DFT results

* K2NaInP2 [Ibam, orthorhombic]: r2SCAN+rVV10 shifted to the HSE06 gap static index of refraction (electronic only) 2.53, clamped-ion dielectric permittivity ε(∞) 6.40, 589 nm refractive index 2.97, birefringence in the long-wavelength limit 0.145, 589 nm birefringence 0.225, direct absorption onset at α = 1 μm⁻¹ 2.04 eV